CsCuI2 (C2/c) was studied in HSE06, where its calculated energy gap equals 3.7 eV.
Within r²SCAN+rVV10, AgPdF$_6$ (P-1, No. 2) is found to have a calculated energy gap of 0.5 eV.